Calculated properties

O$_4$SiSn (space group Cmmm, #65) by PBEsol (remark: without LO-TO splitting) => top optical phonon 828 cm-1
Al$_3$MnRh$_2$ (space group P4/mmm, #123), -1.5% (001) biaxial strain by r2SCAN => strain normal to the (001) plane 1.710 %